formula; symmetry; system; experiment; method; compression modulus [GPa]
ordered Ga0.5Al0.5As; P3m1; -; -; DFT (LDA); 74
ordered W0.75Mo0.25Si2; C2/m; -; -; MACE-MPA-0 (machine-learned potential); 295
ScSbO4; I41/amd; -; -; DFT (LDA); 161
BaSrHfGeO6; F-43m; -; -; DFT-PBEsol; 180
Al2AsBi; P-4m2; -; -; SevenNet-0+D3(BJ) (machine-learned potential); 58
Ga2AlAs3; I-4m2; -; -; DFT (LDA); 74
Mg3CdZn2O6; P3m1; -; -; SevenNet-l3i5 (machine-learned potential); 114
body-centered cubic Nb; -; -; bulk modulus = 170.3 GPa (bcc, polycrystal, 298 K); DFT (r2SCAN); 174
Li3AuO; Pm-3m; -; -; DFT-PBE; 52
TaSiC2; P3m1; -; -; MACE-MPA-0 (machine-learned potential); 179
MgCdZn2O4; P3m1; ordering with P3m1 symmetry, 30% of pairs unlike; -; SevenNet-0 (machine-learned potential); 114
GeSSe; P3m1; -; -; r²SCAN+rVV10; 39